First-principles data

Q: What does RPBE give for Ge [P63/mmc, #194] (hexagonal-diamond structure, in tension along [10-10], other stresses relaxed) (remark: not checked against measurements)?
A: The engineering strain corresponding to the ideal tensile strength is 20 %.

Task: estimate the HSE06 (relaxed in HSE06) result for F on O's site in amorphous Ga-Zn oxide (Ga:Zn = 5:1) (at an O site originally bonded to Ga at 1.81 Å, Ga at 1.87 Å, Ga at 1.96 Å, Fermi level at the conduction band minimum, against ½F2 and ½O2) (remark: a learned potential made the glass; not checked against measurements; one site in one model).
Answer: defect formation energy, q = +1 -0.19 eV

Task: estimate the r2SCAN+rVV10 result for zinc-doped Hf0.5Zr0.5O2 in the polar Pca2_1 phase, Zn on 3.12% of cation sites with compensating V_O on 1.56% of O sites ((111) film, +2% biaxial strain, Zr16Hf15ZnO63 SQS cell, single domain, axis 1 = long axis, axis 3 ∥ P (fluorite reference)).
Answer: piezoelectric tensor component e33 at fixed internal coordinates 0.58 C m⁻², internal-strain part of the piezoelectric stress constant e33 -1.83 C m⁻² and clamped-ion C33 415 GPa

Task: estimate the r²SCAN result for decohesion at a (10-10) layer of interstitial lithium atoms in Ga1 N1 [P63mc, #186] (WZ phase, Li coverage of the plane 1.51 nm⁻² = 1 per 4 primitive surface cells, cell charge q = 0, interlayer distance at the cut 1.84 Å, both surfaces Ga–N terminated) (remark: on a k-mesh that may miss the band edges).
Answer: theoretical E_g (rigid opening δ = 0.25 Å) 0.00 eV, theoretical E_g (rigid opening δ = 0.45 Å) 0.00 eV, theoretical E_g (rigid opening δ = 0.65 Å) 0.00 eV, theoretical E_g (rigid opening δ = 0.9 Å) 0.00 eV, theoretical E_g (rigid opening δ = 1.4 Å) 0.00 eV and theoretical E_g (rigid opening δ = 2.2 Å) 0.00 eV

Task: estimate the G0W0@ωB97X-D3(BJ)//ωB97X-D3(BJ) result for gaseous AlMeCl2 (name: dichloro(methyl)aluminium).
Answer: binding energy of occupied level 1, counted from the highest, with levels of like energy grouped 11.5 eV

Task: estimate the r²SCAN result for N replacing O in anatase (TiO2) (M_tot = 2 μ_B at q = +3, M_tot = 1 μ_B at q = +2, metastable state at q = +2) (remark: one charge is never the lowest (negative U); such values missed their lab check).
Answer: structural relaxation energy of the q = +3 state from the atomic positions of the q = +2 state 1.16 eV, Huang–Rhys factor for lattice relaxation after the charge-state change +2 → +3, evaluated in charge state +3 28, ħω_eff, charge state q = +3, along the +3/+2 configuration coordinate 35 meV, structural relaxation energy of the q = +2 state from the atomic positions of the q = +3 state 1.19 eV, Huang–Rhys factor for lattice relaxation after the charge-state change +3 → +2, evaluated in charge state +2 26 and ħω_eff, charge state q = +2, along the +3/+2 configuration coordinate 41 meV

Task: estimate the r²SCAN result for an isolated Rh atom dissolved in a-SiOₓ of composition x = 1.75 (0 charge state, average over supercells) (remark: the glass is a bond-switching model).
Answer: total magnetisation at the diffusion saddle point 1 μB, NN distance of Rh (migration transition state, TS) 2.22 angstrom and E_strain of the glass (transition state of migration) 0.75 eV

Task: estimate the LC-ωPBE-D3(BJ)/SMD//B3LYP-D4 result for HF2⁻/NH4⁺ attack on the Si–O bond of Si(NH2)2(OH)–OSiH3 (SiON cluster model) in water (associative route in 1 M pre-associated etchant with 3 extra explicit solvent waters) (remark: this method missed its lab check).
Answer: Gibbs free energy change for forming the third intermediate (adduct) from the isolated reactants at 25 °C -68.1 kJ mol⁻¹, ΔG‡ of TS4 (Si–O bond scission) measured from the separated reactants at 25 °C 24.5 kJ mol⁻¹ and free energy of the product complex with respect to the isolated reactants at 25 °C 9.6 kJ mol⁻¹